First-principles data

According to r²SCAN, a Sc₄RuCu₂Ga(112̄0) slab [#166] (outermost layer Sc₄RuCu₂Ga, subsurface Sc₄RuCu₂Ga) has a work function of 3.70 eV.
At the HSE06 level, Mg on Cu's site in Cu2CdSnTe3S [Cm] shows a trap level E_t − E_v (0/1+) of 0.71 eV and a trap depth E_c − E_t (0/1+) of 0.02 eV.
At the r²SCAN+rVV10 with HSE06 band edges level, a Mg_In center in Cu₂InGaTe₂Se₂ [#5] (defect formation energy minimized over growth conditions) shows a formation energy E_f of the defect with charge 0 for a Fermi level at the top of the valence band of 0.76 eV and a formation energy E_f of the defect with charge -1 for a Fermi level at the top of the valence band of 0.79 eV.
According to r²SCAN+U+rVV10, FeSO₃·3H₂O [#14] has an electron affinity E_EA of the free-standing monolayer of 0.99 eV, a single-layer thickness (outermost atoms, center to center) of 7.27 Å, an interlayer distance in the bulk crystal of 7.00 Å and a shortest interatomic distance between layers of 1.69 Å.
According to r²SCAN, a BaNi₂S₄(001) slab [#11] (outermost layer BaS, subsurface BaS, from the bulk band edges) has an ionization potential of 4.30 eV.
According to HSE06, the (111) surface of Sr(SCN)2 [C2/c] (ending in S over C, from the bulk band edges) has an electron affinity of 2.14 eV.
At the r²SCAN+rVV10 with HSE06 band edges level, a Teᵢ center in BaY₂Te₄ [#62] (defect formation energy minimized over growth conditions) (remark: further charges may be stable) shows a formation energy (E_F = E_g/2) of 1.34 eV.
According to r²SCAN, a V_Na⁰ center in Na₆WP₄ [#186] (Wyckoff 6c, x = 0.15, y = 0.85, z = 0, sodium-rich) has a formation energy without structural relaxation of 2.18 eV and a total magnetic moment change ΔM of 1 Bohr magnetons.
At the r²SCAN+rVV10 level, C16H22Fe3N2O20P4 [P-1] shows an E_exfol of 23.2 meV/Å², an E_exfol/atom of 32 meV/atom, a single-layer ionisation potential of 3.02 eV and an electron affinity E_EA of the free-standing monolayer of 2.93 eV.
At the r²SCAN with HSE06 band edges level, an Al_Zn center in ZnS [#156] (Wyck. 1b, frac. coords. 1/3 2/3 0.38) shows a trap level E_t − E_v (0/1+) of 3.35 eV and a trap depth E_c − E_t (0/1+) of 0.04 eV. In the lab, ZnS (phase not stated) shows a defect level below the conduction band of 100 meV (for Al, donor) and a defect level below the conduction band of 0.1 eV (for Al, donor, Al on Zn site).
At the r²SCAN level, the (001) surface of BaRh2GaGe [I4mm] (ending in half a plane of Ba over Ga) shows a work function of 1.53 eV.
At the HSE06 level, the Ba_Hf–Hᵢ complex in monoclinic HfO₂ (remark: the host may rearrange around Ba_Hf–H_i(+1)) shows a total magnetization for charge state q = +1 of 0 Bohr magnetons.